Simulation summary

| Crystal | Symmetry | Case | Functional | Remark | Theoretical band-gap energy [eV] |
|---|---|---|---|---|---|
| Y2Pd4SnSi3 | Amm2 | on the lattice of Y2Mn4SnSi3 | HSE06 | - | 0.00 |
| Ag4Ge2TeS5 | Cm | - | PBEsol | - | 0.43 |
| BeZn2STe2 | P6_3mc | +3% (11-20) biaxial strain | HSE06 | - | 1.13 |
| Al3NP2 | P-4m2 | - | mTASK | - | 1.40 |
| NbZr2 | P6/mmm | on the lattice of HfZr2 | r²SCAN | - | 0.00 |
| Be2SeTe | P-4m2 | - | r²SCAN | - | 2.29 |
| Nb6CN5 | P-31m | - | LDA | - | 0.00 |
| Cs2CoRhS4 | Imm2 | - | r²SCAN | doubtful: the gap is so narrow that the bands may be crossed or inverted | 0.14 |